Sn2SiS4 (P21/c): calculated and measured properties

### Band gap
| source | value | notes |
|---|---|---|
| rev-vdW-DF2 | 1.82 eV | calculated |
| HSE06@PBE | 2.52 eV | calculated |
| DFT-LDA | 1.73 eV | calculated |
| r²SCAN | 2.09 eV | calculated |
| HSE | 2.51 eV | calculated |
| r2SCAN+rVV10 | 2.09 eV | calculated |
| measured | 2.0 eV | monoclinic |

### Density
| source | value | notes |
|---|---|---|
| r2SCAN+rVV10 | 3.75 g/cm³ | calculated |
| rev-vdW-DF2 | 3.871 g/cm³ | calculated |
| measured | 3.869 g/cm³ | monoclinic, X-ray density |